DFT results

Formula; Symmetry; Case; Functional; Remark; Result; experiment
NbMoS₄; No. 51; under 2 GPa; PBE; doubtful; electronic density of states near the Fermi level (within about 0.4 eV) 0.448 states/eV per atom; -
TaNbC₂; No. 166; -; LDA (VWN); -; electronic density of states near the Fermi level (within about 0.4 eV) 0.342 states/eV per atom; -
Hf2WVO8; Cmmm; -; PBEsol; -; "electronic density of states near the Fermi level (within about 0.4 eV) 0.496 states/eV per atom; spin polarization around the Fermi energy 58.77 %; maximum local spin moment 1.691 μB"; -
Pt₄GeSi₃; No. 36; -; PBE; -; electronic density of states near the Fermi level (within about 0.4 eV) 0.255 states/eV per atom; -
TaS₂; No. 186; -; PW91; doubtful; electronic density of states near the Fermi level (within about 0.4 eV) 0.624 states/eV per atom; -
MoRu₂IrO₈; No. 44; under 10 GPa; PBEsol; -; electronic density of states near the Fermi level (within about 0.4 eV) 0.424 states/eV per atom; -
TaNb₃Co₁₂; No. 25; -1.2% [010] uniaxial strain; PBE; -; electronic density of states near the Fermi level (within about 0.4 eV) 1.045 states/eV per atom; -
TiIr₂NbO₈; No. 65; -; RPBE; -; electronic density of states near the Fermi level (within about 0.4 eV) 0.342 states/eV per atom; -
Co₃Al; No. 164; -2% [11-20] uniaxial strain; PBE; -; "electronic density of states near the Fermi level (within about 0.4 eV) 0.991 states/eV per atom; maximum local spin moment 1.729 μB; strain energy per atom 3.526 meV per atom; σ (uniaxial, tension positive) -5.056 GPa"; -
CoAg₂Al₃; No. 156; collinear AFM, moments changing sign from one (10-10) plane to the next; PBEsol; -; "electronic density of states near the Fermi level (within about 0.4 eV) 0.592 states/eV per atom; maximum local spin moment 0.000 μB; total energy with respect to the ferromagnetically initialised solution 23.99 meV per Co atom"; -
WHfO₄; No. 30; -; RPBE; -; electronic density of states near the Fermi level (within about 0.4 eV) 0.622 states/eV per atom; -
MoMnN; No. 22; -; r2SCAN; doubtful; "electronic density of states near the Fermi level (within about 0.4 eV) 0.427 states/eV per atom; spin polarization around the Fermi energy 21.00 %; maximum local spin moment 3.126 μB"; -
W₅GeSi₂; No. 46; biaxially strained by +2.4% in the (100) plane; vdW-DF2; doubtful: the average over energy may be far from the value at the Fermi level itself, and can even change the other way; electronic density of states near the Fermi level (within about 0.4 eV) 0.563 states/eV per atom; -
Cd3Ga8; Immm; -; r2SCAN; -; electronic density of states near the Fermi level (within about 0.4 eV) 0.338 states/eV per atom; -
ScSbGa₄Al₂N₈; No. 119; -; PBEsol; -; electronic density of states near the Fermi level (within about 0.4 eV) 0.165 states/eV per atom; -
Hf2Ru2AsP; P-6; +2% biaxial strain in the (0001) plane, other dimensions held; LDA; -; "electronic density of states near the Fermi level (within about 0.4 eV) 0.546 states/eV per atom; strain energy per atom 18.67 meV per atom; mean in-plane stress σ∥ (positive = tensile) 9.711 GPa"; -
KFeF₃; No. 123; [001], [110] shear strain component = +1.5%; PBEsol; -; "electronic density of states near the Fermi level (within about 0.4 eV) 0.666 states/eV per atom; maximum local spin moment 3.516 μB; strain energy per atom -0.112 meV per atom; shear stress 0.331 GPa"; unstrained KFeF3 (perovskite, Pm-3m): ordered moment 4.4 μB (for Fe, neutron diffraction)
Pb₃Si₃CGe₅; No. 156; at the lattice parameters of Sn₃Si₃CGe₅; PBEsol; -; electronic density of states near the Fermi level (within about 0.4 eV) 0.178 states/eV per atom; -
ZrCo₆Ge₃Si₃; No. 187; biaxially strained by +0.8% in the (0001) plane; r2SCAN; doubtful: the average over energy may be far from the value at the Fermi level itself, and can even change the other way; electronic density of states near the Fermi level (within about 0.4 eV) 0.555 states/eV per atom; -
eta-Ta₂N₃; -; -; LAK; -; electronic density of states near the Fermi level (within about 0.4 eV) 0.253 states/eV per atom; -
HfTiV₂O₈; No. 3; -; rVV10; -; "electronic density of states near the Fermi level (within about 0.4 eV) 0.386 states/eV per atom; spin polarization around the Fermi energy 96.38 %; maximum local spin moment 1.055 μB"; -
VNb2TaO8; P2/m; +1% uniaxial strain along [100]; PBE; doubtful; "electronic density of states near the Fermi level (within about 0.4 eV) 0.571 states/eV per atom; maximum local spin moment 0.177 μB; strain energy per atom 0.413 meV per atom"; -
spinel GeFe₂O₄; -; spin-restricted; PBE; doubtful; electronic density of states near the Fermi level (within about 0.4 eV) 0.899 states/eV per atom; -
MnFeCoNi₉; No. 38; -; r2SCAN; -; "electronic density of states near the Fermi level (within about 0.4 eV) 0.729 states/eV per atom; spin polarization around the Fermi energy -60.67 %; maximum local spin moment 3.607 μB"; -
Ti3C2Si; P63/mmc; +1.6% biaxial strain in the (0001) plane, other dimensions held; PBEsol; -; "electronic density of states near the Fermi level (within about 0.4 eV) 0.310 states/eV per atom; strain energy per atom 8.588 meV per atom; mean in-plane stress σ∥ (positive = tensile) 7.217 GPa"; -
Hf2ZrNbO8; Amm2; +1.5% uniaxial strain along [100]; PBEsol; doubtful; electronic density of states near the Fermi level (within about 0.4 eV) 0.303 states/eV per atom; -
Nb₄SSe₇; No. 156; -; GFN1-xTB (tight binding); -; electronic density of states near the Fermi level (within about 0.4 eV) 1.063 states/eV per atom; -
VMoGe4; Pmc21; -; rSCAN; -; electronic density of states near the Fermi level (within about 0.4 eV) 0.436 states/eV per atom; -
ScNi₆AsP₃; No. 187; -; PBEsol; -; electronic density of states near the Fermi level (within about 0.4 eV) 0.562 states/eV per atom; -
Nb₂CN; No. 65; [010], [001] shear strain component = +2.25%; MS2; -; electronic density of states near the Fermi level (within about 0.4 eV) 0.383 states/eV per atom; -
Ni₅Ge₃; No. 15; biaxially strained by -2% in the (100) plane; optB86b-vdW; -; electronic density of states near the Fermi level (within about 0.4 eV) 0.516 states/eV per atom; -
alpha-Ta₅Si₃; -; under biaxial strain of +1% in the (110) plane, other dimensions fixed; r2SCAN; -; "electronic density of states near the Fermi level (within about 0.4 eV) 0.348 states/eV per atom; strain energy per atom 5.174 meV per atom; mean in-plane stress σ∥ (positive = tensile) 5.154 GPa"; -